{"compound": "Ti3VO8", "space_group": "P-4m2", "system": "+1.6% uniaxial strain along [001], other dimensions held", "method": "GGA-PBE", "average distance from each atom to its closest neighbor [Å]": 1.943, "shortest bond length from Ti to its first coordination sphere [Å]": 1.946, "longest Ti bond length in the first coordination shell [Å]": 2.037}
{"compound": "BaSrMnWO6", "space_group": "F-43m, cubic", "system": "P = 12 GPa", "method": "PBEsol+U", "net spin moment [μ_B/atom]": 0.47}
{"compound": "Ga3SbAs2", "space_group": "P3m1", "method": "PET-OMat-S (machine-learned potential)", "elastic tensor component C44 [GPa]": 30.05}
{"compound": "MnSbSe2I", "space_group": "C2/m", "system": "spins alternating (001) planes", "method": "r²SCAN", "net spin moment [μ_B/atom]": 0.00}
{"compound": "Sr2LaTaP4", "space_group": "C2/m, monoclinic", "method": "MACE-MPA-0 (machine-learned potential)", "lowest zone-centre optic mode frequency (negative when imaginary) [1/cm]": -61.72}
{"compound": "Ga3Ge2", "space_group": "R-3m, rhombohedral", "method": "optB88-vdW", "N(E) within ~0.2 eV of EF [states/eV per atom]": 0.448}
{"compound": "Zr4CoAg", "space_group": "I422", "method": "EAM (force field)", "volume [Å³ per atom]": 19.9}
{"compound": "SnGe2C", "space_group": "P-6m2, hexagonal", "method": "GGA-PBE", "lowest zone-centre optic mode frequency (negative when imaginary) [1/cm]": 45.79}
{"compound": "HfCoSi2", "space_group": "Immm, orthorhombic", "method": "GGA-PBE", "largest local magnetic moment (spin contribution) [μ_B]": 0.000}
{"compound": "MoSeO4", "space_group": "P2/m, monoclinic", "system": "P = 7.5 GPa", "method": "GGA-PBE", "N(E) within ~0.4 eV of EF [states/eV per atom]": 0.365, "largest local magnetic moment (spin contribution) [μ_B]": 0.782}
{"compound": "PbSi4C5", "space_group": "R3m", "method": "PBEsol+D3", "volume [Å³ per atom]": 11.8}
{"compound": "ZrTiO4", "space_group": "I-4m2", "system": "-1% biaxial strain in the (001) plane", "method": "PET-MAD-S 1.6 (machine-learned potential)", "strain energy Es [meV/atom]": 2.121, "average in-plane stress (tensile positive) [GPa]": -2.637}
{"compound": "Ni2W3", "space_group": "Immm, orthorhombic", "method": "AM05", "heat of formation [eV per atom]": 0.14}
{"compound": "beta-sodium disulfide", "space_group": "P6_3/mmc, hexagonal", "system": "+1% [0001] uniaxial strain", "method": "GGA-PBE", "mean lateral strain ε_lat [%]": -0.120}
{"compound": "ordered Ga0.5Al1.5O3", "space_group": "R32, rhombohedral", "method": "WC", "remark": "doubtful: it includes the strain energy of another functional's geometry", "energy relative to the R3 ordering [meV/atom]": 11.21}
{"compound": "Ti3Ta3C4N2", "space_group": "P4mm, tetragonal", "system": "+1.2% shear deformation between [110] and [001]", "method": "optB88-vdW", "N(E) within ~0.4 eV of EF [states/eV per atom]": 0.364}
{"compound": "NaCuH2Se2", "space_group": "C2, monoclinic", "method": "r²SCAN", "remark": "doubtful: it relaxed to a cell whose proportions differ from the given one's by over 8%", "conduction-band effective mass [m0]": 0.51}
{"compound": "ordered Sc0.5Ga0.5N", "space_group": "P4/mmm, tetragonal", "system": "P = 6 GPa", "method": "GGA-PBEsol", "remark": "without LO-TO splitting", "highest phonon wavenumber at q = 0 (without LO–TO splitting) [1/cm]": 569}
{"compound": "ordered inverse spinel magnesium orthotitanate", "system": "-1.5% (001) biaxial strain", "method": "r²SCAN", "hole effective mass (harmonic mean over directions) [m0]": 1.971}
{"compound": "NaSH (sodium hydrogen sulfide)", "space_group": "P4/nmm, tetragonal", "method": "PBEsol+D3(BJ)", "heat of formation [eV per atom]": -0.76, "measured": "NaSH (R-3m): formation enthalpy -238.9 kJ/mol (298.15 K)"}
{"compound": "PtFe", "space_group": "Pm-3m, cubic", "method": "WC", "remark": "not the ground state", "N(E) within ~0.2 eV of EF [states/eV per atom]": 1.361, "avg. Fermi velocity vF [10⁵ m/s]": 3.230, "spin polarization around the Fermi energy [%]": -80.43, "elastic tensor component C11 [GPa]": 123.3, "elastic tensor component C12 [GPa]": 255.6, "elastic tensor component C44 [GPa]": 94.12}
{"compound": "YScGa2O6", "space_group": "P2_1/c, monoclinic", "method": "MACE-MPA-0 (machine-learned potential)", "remark": "without LO-TO splitting", "highest phonon wavenumber at q = 0 (without LO–TO splitting) [1/cm]": 666}
{"compound": "K2PtC2", "space_group": "P-3m1", "method": "r²SCAN", "conduction-band effective mass [m0]": 0.26}
{"compound": "NiCuIn", "space_group": "P3m1", "method": "optB88-vdW", "N(E) within ~0.2 eV of EF [states/eV per atom]": 0.505, "avg. Fermi velocity vF [10⁵ m/s]": 5.867}